With r²SCAN on r²SCAN+rVV10 geometries, we obtain for an F atom (bonded to C, and to Hf of the surface; F-C 1.43 Å, F-surface Hf 2.43 Å) of intact adsorbed hexafluorobutadiene on bare monoclinic HfO2(001) (coverage 0.95 per nm²) (remark: the surface is metastable, as it has a lower form; at best metastable, as a reacted form is lower; a bond of the surface opens) a ground-state q_Bader(F) of -0.68 e, a Bader charge of F with the core hole (hole charge included) of 0.01 e and a Bader electrons gained by the adsorbate upon core-hole creation (overestimates the charge transfer) of 0.16.